Simulation summary

body-centered cubic Mo, Y substitutional | PBEsol (remark: this method missed its lab check) | relaxation volume: 6.9 Å³ | strain derivative of the formation energy under tensile biaxial strain in the (110) plane: -133 meV/% | ∂E_form/∂ε for [100] uniaxial loading with free lateral relaxation, tensile strain positive: -59 meV/%
wet-etch step in which HF in water breaks the Si-Sn bond of the SiGeSn cluster model Si(OH)3-SnH3, extra explicit waters: 3, etchant: 1 M, mechanism: associative | r2SCAN-D4/SMD//B3LYP-D4 (remark: this method missed its lab check) | ΔG(separated reactants → product complex) at 25 °C: -93.1 kJ mol⁻¹
B-Nb2O5 in C2/c, C on O's site, on the 8f site with 2 Nb neighbours at a mean 1.94 Å, with the pure elements as reservoirs | HSE06 (remark: a lower state may be missing; an unsure finite-size correction; not checked against measurements) | defect formation energy at mid-gap: 0.41 eV | defect charge state q (EF at midgap): 6 e | formation energy (charge +6, Fermi level at VBM): -12.10 eV
amorphous Ta2O5 with 4.7 OH per nm², H2O adsorbed on a full inhibitor layer of (dimethylamino)trimethylsilane (bound by SiMe3(NMe2) + H* → SiC3H9* + C2H7N; 3.9 per nm²), 1.27 nm² cell | transition-state theory on rev-vdW-DF2//r2SCAN+rVV10 (remark: r2SCAN+rVV10 missed its lab check on layers' densities and losses; one patch of a glass that a learned potential made; the slab has a lower form) | Arrhenius desorption activation energy of the intact molecule at 250 °C: 0.55 eV | log10 k_des (k_des in s⁻¹) for desorption of the intact molecule at 150 °C: 9.9 | log10 k_des (k_des in s⁻¹) for desorption of the intact molecule at 250 °C: 11.1 | log10 k_des (k_des in s⁻¹) for desorption of the intact molecule at 350 °C: 12.0 | log10 k_des (k_des in s⁻¹) for desorption of the intact molecule at 450 °C: 12.6
InGaZnO4 (amorphous, quench rate = 3 K/ps), O atom (of a hydroxyl; neighbours Ga at 1.90 Å (which has 4 O), Ga at 2.03 Å (5 O); H at 0.978 Å; 0.98 Å from the defect) at interstitial H (charge +1; as a hydroxyl; nearest metals Ga at 2.3 Å, Ga at 2.4 Å, In at 2.6 Å, Ga at 3.0 Å and Ga at 3.0 Å) | r2SCAN with half a core hole (remark: such values missed their lab check; a learned potential made the glass) | change in oxygen K-edge X-ray absorption onset energy from that of the same atom without the defect: 1.75 eV | O K-edge absorption centroid shift relative to the same atom without the defect: 1.35 eV
freestanding Ga2O3 membrane with (001) faces and 6 cation layers, taken from the β polymorph (C2/m), indexed on a 12.2 × 3.0 × 5.8 Å cell, 2×1 cell, with 2 × (O replaced by 2 F) on each face per 37 Å² cell | r2SCAN+rVV10 (remark: not checked against measurements; the k-mesh can miss a band edge) | average ionization potential of the two surfaces: 10.30 eV | mean electron affinity of the two faces: 7.02 eV | calculated VBM–CBM gap (counting any surface states): 3.28 eV
(100) ScF3 at the fivefold site, ligand transfer F* + AlCl(CH3)2 → CH3* + AlFCl(CH3), which hands CH3 to a top Sc atom (originally bonded to 5 F), 1.62 nm² supercell | RPBE//r2SCAN+rVV10 (remark: not checked against measurements) | reactant adsorption energy before reaction (negative means binding): -0.89 eV | reaction energy from the separated reactants to the adsorbed products, before desorption: -0.16 eV | energy change of reaction at infinite separation of reactants and products, using the lowest-energy form of the surface found: 1.51 eV
AlEt3 adsorbed on TiN(111), with a full layer of O in the places of the next N, coverage 1.08 per nm², intact | rev-vdW-DF2 (remark: an idealized termination; a bond of the surface opens) | closest bonding distance of adsorbate C to surface Ti: 2.15 Å
cluster of 3 tantalum atoms on an octahedrally coordinated (1T) HfS2 monolayer, unreacted with the surface | r2SCAN+rVV10 (remark: this method missed its lab check; a much lower form may have been missed; rests on an intact structure that is metastable against reacting with the surface) | energy of the heaped or upright form less the flat-lying form: 0.26 eV
the gas-phase dissociative ionization e⁻ + Ta(NtBu)F → TaF⁺ + NtBu + 2 e⁻ | ωB97M-V//ωB97X-D3(BJ) (remark: not checked against measurements; spin-contaminated) | thermochemical reaction threshold ΔE(0 K): 13.49 eV
aqueous reaction with reactants H2O and AlCl2(AsH2)(H2O) and products AsH3 and AlCl2(OH)(H2O), undissociated solutes at 1 mol L⁻¹ in pure water, no explicit solvent molecules | r2SCAN-D4/SMD//B3LYP-D4 (remark: checked against only a few measurements) | change in Gibbs energy on reaction at 25 °C: -82.5 kJ mol⁻¹
COOH* dissociation into CO* and OH* on Ni(111) | optB88-vdW//rev-vdW-DF2 (remark: not checked against measurements) | reaction energy with each species adsorbed separately: -1.07 eV
F-43m SiGe host with antimony incorporated at 1.56% of the germanium lattice positions (3.7×10²⁰ cm⁻³), ordered alloy supercell, periodic charge-neutral doping, pristine r2SCAN lattice constants, SOC not included | TASK on r2SCAN geometries (remark: the same calculation in HSE06 missed its lab check) | Fermi level relative to the valence band maximum: 1.227 eV | optical m* for n-type carriers: 0.322 m_0 | unscreened plasma frequency: 1.25 eV
a free-standing (011) film of 8 cation layers cut from monoclinic (P21/c) Hf0.5Zr0.5O2, Hf and Zr in alternate planes, with 2 H2O taken up on each face per 38 Å² cell | LDA on r2SCAN+rVV10 geometries (remark: the same calculation in r2SCAN+rVV10 missed its lab check) | surface energy (mean of both faces, relative to the crystal and free H2O at 0 K): 0.08 J/m2 | reaction energy per H2O taken up by the bare film (negative if exothermic): -1.971 eV
4H-SiC, Fe at an interstitial site, N↑ − N↓ equivalent to 2 μB at q = +2 and 3 μB at q = +1, higher-lying local minimum at q = +2 | HISS (remark: a lower electronic state was found; from an extrapolated curve; such barriers missed their lab check, and real ones can be far lower) | classical barrier to hole trapping by the defect in charge state +1, from configuration-coordinate curves: 0.00 eV
polar orthorhombic (Pca21) ZrO2 with Ba on 3.12% of the cation sites and compensating vacancies on 1.56% of the O sites, stress-free, single Zr31BaO63 special quasirandom structure, collective polarization reversal through the Pbcm intermediate with oxygen crossing the cation planes | r2SCAN (remark: the same calculation in r2SCAN+rVV10 missed its lab check; real films switch at far lower fields) | forward intrinsic coercive field (maximum-slope estimate from the switching path): 14.9 MV/cm | theoretical intrinsic coercivity from the steepest slope of the polarization-reversal path, backward: 14.9 MV/cm
the gas-phase abstraction AlH(CH3)2 + H → Al(CH3)2 + H2 | ωB97M-V//ωB97X-D3(BJ) (remark: this method missed its lab check on activation energies) | H(TS) − H(separated reactants) at 298 K on the doublet (S = 1/2) surface: -36.5 kJ mol⁻¹
amorphous indium gallium zinc oxide with an atomic ratio of In:Ga:Zn = 3:2:1, H atom (neighbours In at 1.85 Å (which has 4 O), In at 2.12 Å (5 O); nearest O at 2.67 and 2.72 Å) at an O vacancy holding one H (charge +1; as H on metal; the missing O was bonded to 3 In and 1 Ga; nearest metals In at 1.9 Å, In at 2.2 Å, In at 2.6 Å, Ga at 2.7 Å and In at 3.8 Å) | HSE06 on r2SCAN geometries (remark: such values missed their lab check, which had only other elements; a learned potential made the glass) | C_Q (e²qQ/h) of ²H: 0.035 MHz | quadrupolar asymmetry parameter ηQ: 0.58
gaseous BClI2⁺, doublet, rearranged, cation of: chlorodiiodoborane | ωB97X-D3(BJ) | R_B–Cl: 1.671 Å | minimum B-I distance: 2.115 Å
amorphous Al2O3 with 7.2 OH per nm², reaction O-H* + AlMe3 → O-AlMe2* + CH4 (AlMe3 = trimethylaluminium) at a full inhibitor layer of bis(dimethylamino)dimethylsilane (bound by SiMe2(NMe2)2 + H* → SiC4H12N* + C2H7N; 1.8 per nm²), 1.11 nm² cell, gas at 10 Pa | transition-state theory on ωB97M-V//r2SCAN+rVV10 (remark: not checked against measurements; one patch of a glass that a learned potential made; the slab has a lower form; with estimated vibrations) | activation energy of the reaction from the adsorbed state, from the local Arrhenius slope at 250 °C: 1.17 eV | lg(k/s⁻¹) for the reaction starting from the adsorbed state, 250 °C: 1.9 | log10 kr (reverse reaction, kr in s⁻¹) at 250 °C: -9.1 | Ea,des of the gaseous product at 250 °C (Arrhenius): 0.16 eV | 250 °C desorption rate constant of the gaseous product, as log10(k/s⁻¹): 11.5 | log10 of the reactive uptake coefficient at 250 °C: -2.2
isolated neutral F–Bi atom pair, lowest electronic state found, unrestricted calculation | scalar-relativistic LDA (remark: unlike r2SCAN's) | difference between the numbers of majority- and minority-spin electrons at 0.25 Å: 2 | difference between the numbers of majority- and minority-spin electrons at 0.35 Å: 2
gas-phase reaction Ta2(CH3O)10 → 2 Ta(CH3O)5 | ωB97M(2)//PBE0-D3(BJ) (remark: not checked against measurements) | ΔH_diss(298 K): 170.3 kJ mol⁻¹
Ta2C in P-3m1, Ag migration by the vacancy mechanism, on Ta's site, paired with a vacancy of Ta | PBEsol on r2SCAN geometries (remark: not checked against measurements; activation energies built on it missed their lab check) | Em in the (001) plane: 3.03 eV | upper-bound activation energy for migration in three dimensions: 4.61 eV | maximum saddle-point energy of the dopant-moving jumps, with the lowest dopant–vacancy pair as zero: 2.24 eV
SiO2 (amorphous, 4.1 surface OH per nm²), surface Si atom (bonded to H and 3 O; 3.5 Å below the adsorbate-free surface's top heavy atom) beside reacted BH3 (split into BH2 (on O) and H (on Si)), θ = 0.69 nm⁻² | r2SCAN ΔSCF on r2SCAN+rVV10 geometries (remark: its lab check passed, but had no case like this; one small patch, and a learned potential made the glass; the surface is metastable, as it has a lower form; other products may be lower) | Si 2p3/2 core-level binding energy (CLBE, from the surface's pre-adsorption vacuum level, aligned to one measured peak): 108.38 eV | Si 2p3/2 binding energy shift relative to the substrate peak: -0.48 eV | initial-state contribution to the Si 2p3/2 core-level shift relative to the substrate peak: -0.39 eV | Si 2p3/2 XPS shift due to final-state effects, measured from the substrate's own peak: -0.09 eV